First-principles data

HSE06 predicts that rhombohedral LaNiPtGa (space group No. 160) (remark: without LO-TO splitting) has a highest zone-center phonon of 215 cm-1.
SCAN predicts that hexagonal YWB4 (space group No. 191) has a density of states within about 0.2 eV of the Fermi level of 0.251 states/eV per atom.
LDA gives Hf3S2Se2Te2 (space group C2/m) (remark: doubtful: it includes the strain energy of another functional's geometry) a formation energy of -1.25 eV/atom.
r2SCAN predicts that CuIn3As2S2 (space group P-4m2) (on the lattice of CuIn3P2S2) (remark: doubtful: the gap is so narrow that the bands may be crossed or inverted) has a computed band gap of 0.09 eV.